First-principles data

r2SCAN gives an O atom (bonded to 3 In and 1 Ga; 3.92 Å from the defect) at an O vacancy holding one H (charge +1; as H on metal; the missing O was bonded to 2 Ga and 1 Zn; nearest metals Ga at 1.8 Å, Zn at 2.0 Å, Ga at 2.8 Å, In at 2.9 Å and In at 3.4 Å) in InGaZnO4 in the amorphous phase (remark: such values missed their lab check; a learned potential made the glass; includes a lasting rearrangement of the glass) an electric quadrupole coupling constant C_Q of the O-17 nucleus of -2.37 MHz and an EFG tensor asymmetry of 0.69.